First-principles data

r²SCAN run on BiFO4S (C2/m) finished: ρ = 5.24 g/cm³, energy relative to competing phases = 12 meV atom⁻¹, energy of cohesion = 4.17 eV/atom